Calculated properties

When Ta2Se3S3 (Pm) is calculated with OFR2 (remark: doubtful: it includes the strain energy of another functional's geometry), the mixing energy relative to TaSe₃ and TaS₃ in the P21/m structure is 9.962 meV per atom. We ran LDA on Ta₄Se₉S₃ (Pm, monoclinic) (remark: doubtful: it includes the strain energy of another functional's geometry) and found that its mixing energy relative to TaSe₃ and TaS₃ in the P21/m structure is 5.105 meV per atom.